crystal & space group & system & method & remark & result \\
\hline
EtCp–SiI2 bond cleavage in adsorbed cyclo[C(CH2CH3)(SiI2)CHCHCHCH] on Si-terminated CoSi2(111) (both fragments adsorbed) & - & - & harmonic transition-state theory on RPBE//rev-vdW-DF2 & - & log10 of the forward rate constant in s⁻¹ at 200 °C 6.8; log10 of the forward rate constant in s⁻¹ at 300 °C 7.9; log10 of the forward rate constant in s⁻¹ at 400 °C 8.6; common logarithm of the rate constant of the back reaction in s⁻¹ per site, at 300 °C and unit coverages 2.4 \\
gas-phase dissociative ionization e⁻ + Ni(CO)2(PMe3) → Ni(CO)2 + PMe3⁺ + 2 e⁻ & - & - & ωB97M-V//ωB97X-D3(BJ) & not checked against measurements & thermodynamic energy threshold E_thr at 0 K 9.26 eV \\
α-quartz silicon(IV) oxide & P3221 & C-Mg pair (C(O)–Mg(Si)), charge -1, spin 1/2, about C1 symmetry, nucleus: O with 2 Si at 1.60 to 1.65 Å, 2.83 Å from the atom with the most spin & DFT-HSE06 & - & oxygen-17 hyperfine interaction tensor eigenvalue closest to zero -4.37 MHz; ¹⁷O HFC principal value Aii (second largest in magnitude) -5.18 MHz; largest-magnitude principal value of the ¹⁷O hyperfine tensor -8.84 MHz; core contribution to the ¹⁷O Fermi contact term 0.53 MHz \\
monoclinic zirconium(IV) oxide & P21/c & F substitutional on O (F(O)), threefold-coordinated O site, +1 charge state & DFT-PBEsol & - & shortest F–O interatomic distance 2.49 Å; k_stretch(F–O) for the nearest O 3.4 eV/Å²; F–O distance to the 2nd nearest O atom 2.55 Å; bond-stretching force constant between fluorine and its 2nd closest oxygen atom 3.2 eV/Å² \\
clean Mo(110) surface & - & reaction MoO2Cl2 → MoO2Cl* + Cl* at a full inhibitor layer of acetylacetone (enol) (bound by Hacac → C5H7O2* + ½ H2; 3.3 per nm²), in-plane cell area 1.54 nm² & r²SCAN+rVV10 & not checked against measurements; an unconfirmed saddle; the adsorbed precursor is ionized, so this holds only at about one per cell & activation barrier relative to the adsorbed state 1.22 eV \\
Ni(CH2CHCH) adsorbed on Ni(111) & - & - & optB88-vdW//rev-vdW-DF2 & the same calculation in rev-vdW-DF2 missed its lab check & formation energy E_f with respect to solid nickel and gaseous CH4 and H2 3.61 eV \\
gaseous TiBr3 & - & name: titanium tribromide & ωB97M-V//ωB97X-D3(BJ) & - & change in cation energy upon geometry optimization from the neutral structure -0.26 eV; anion relaxation energy (E_relaxed − E_neutral geometry) -0.44 eV \\
gas-phase reaction PMe2(OMe) → PMe2 + OMe & - & - & a collision-limit estimate on ωB97M(2)//PBE0-D3(BJ) & not checked against measurements & log₁₀ of the upper-bound high-pressure-limit rate coefficient in s⁻¹ at 200 °C -20.8; log₁₀ of the upper-bound high-pressure-limit rate coefficient in s⁻¹ at 300 °C -13.9; log₁₀ of the upper-bound high-pressure-limit rate coefficient in s⁻¹ at 400 °C -9.1 \\